Calculated properties

SevenNet-0 (machine-learned potential) run on Mo1 Nb2 Ta1 (Fm-3m) finished: shear modulus (Hill average) = 15.49 GPa, Young's modulus (Hill average) = 45.32 GPa, elastic constant C11 = 239.8 GPa, elastic constant C12 = 184.4 GPa, elastic constant C44 = 10.27 GPa, Poisson's ratio (Hill average) = 0.463
SCAN+rVV10 run on Cd1 Cu1 Si1 (F-43m) finished: density of states within about 0.2 eV of the Fermi level = 0.315 states/eV per atom, mean Fermi velocity = 10.68 10⁵ m/s
r²SCAN run on C1 In1 Mo1 Ta1 (P-3m1) finished: resistivity from phonons at 300 K (in the basal plane) = 30.94 μΩ cm, resistivity from phonons at 300 K (along c) = 259.7 μΩ cm, electron-phonon coupling constant λ = 0.815, electrons' mean free path at 300 K = 3.547 nm
MS1 run on C6 Hf1 Si5 (R3) finished: volume = 11 Å³ per atom
GGA-PBEsol run on Cd1 Mg1 S1 Se1 (Pmm2), under an applied pressure of 1.5 GPa (remark: without LO-TO splitting) finished: highest zone-center phonon = 352 cm⁻¹
r²SCAN run on Eu1 F1 Li1 S1 (P4/nmm) finished: volume = 17 Å³ per atom
r²SCAN run on Al4 Pt1 (R-3m), in the unit cell of NiAl4 (remark: without LO-TO splitting) finished: highest zone-center phonon = 410 cm⁻¹
TASK run on In3GaS2Te4 (P1) finished: hole mass (harmonic mean over directions) = 0.524 m_e
OFR2 run on Cu3N (Pm-3m), +1.5% uniaxial strain along [111] finished: energy relative to the unstrained cell = 0.427 meV/atom, uniaxial stress, positive in tension = 0.837 GPa
LDA run on Ba1 Ca1 Li2 Sb2 (P-3m1) finished: bulk modulus = 40 GPa
PET-OMat-S (machine-learned potential) run on Mo1 N2 Ti1 (Amm2) finished: volume = 10 Å³ per atom
r2SCAN+rVV10+SOC run on C2 Mo1 V2 (R-3m), in the unit cell of ZrV2C2 finished: density of states within about 0.2 eV of the Fermi level = 0.815 states/eV per atom